With HSE03, we obtain for UCu<sub>2</sub>P<sub>2</sub>O<sub>10</sub> (C2/m) (under biaxial strain of +3% in the (010) plane, other dimensions fixed) a calculated smallest direct gap of 3.443 eV and a largest spin moment on one atom of 0.784 μB.